DFT results

An In atom (neighbours O at 2.12, 2.14, 2.16, 2.19, 2.27 and 2.34 Å; nearest metal Zn at 2.89 Å; 4.63 Å from the defect) at an O vacancy holding one H (charge 0; as H on metal; the missing O was bonded to 1 In, 1 Ga and 1 Zn; nearest metals Zn at 1.7 Å, In at 2.1 Å, Ga at 2.5 Å, Zn at 3.2 Å and Zn at 3.5 Å) in a-InGaZnO4 (cooling rate 270 K/ps) was studied in HSE06 on r2SCAN geometries (remark: not checked against measurements; a learned potential made the glass; this method's Ga and In couplings were 30 to 70% too small in two measured radicals; the isotropic part lacks core polarization; this form is never the stable one in HSE06), where its ¹¹⁵In isotropic hyperfine coupling constant equals 51.2 MHz, its smallest-magnitude principal value of the ¹¹⁵In hyperfine tensor equals 50.5 MHz, its second-strongest principal hyperfine coupling to the indium-115 nucleus equals 50.9 MHz and its ¹¹⁵In A-tensor principal value (largest by absolute value) equals 52.1 MHz.